compound & symmetry & system & functional & remark & relative energy vs. the Pm ordering with 46% heteroatomic pairs [meV per atom] \\
\hline
Cd$_4$S$_2$TeSe & Amm2 & - & WC & doubtful: it includes the strain energy of another functional's geometry & 13.78 \\
Mg$_3$Zn$_5$O$_8$ & Pm & Pm order with 42% unlike pairs & optB88-vdW & - & 0.617 \\
MgCdCu$_2$O$_4$ & Pm & Pm order with 62% unlike pairs & PBE+D3 & doubtful: it includes the strain energy of another functional's geometry & -0.109 \\
CaCd$_2$ZnO$_4$ & Pm & Pm order with 62% unlike pairs & PBEsol & doubtful: it includes the strain energy of another functional's geometry & 2.061 \\
ordered MgS$_{0.25}$Se$_{0.25}$Te$_{0.5}$ & Pm, #6 & Pm atomic arrangement with 62% mixed pairs & PET-OMAD-S (machine-learned potential) & - & -19.54 \\
Al$_4$AsPSb$_2$ & P1 & - & PW91 & doubtful: it includes the strain energy of another functional's geometry & 5.007 \\
Mg$_2$CdZnTe$_4$ & Cm & - & PBEsol & doubtful: it includes the strain energy of another functional's geometry & -0.350 \\
Cd$_8$Se$_3$Te$_5$ & Pm & Pm order with 50% unlike pairs & HSE06 & doubtful: it includes the strain energy of another functional's geometry & -4.265 \\
In$_8$P$_3$As$_5$ & Pm & Pm order with 50% unlike pairs & HSE06 & doubtful: it includes the strain energy of another functional's geometry & -1.524 \\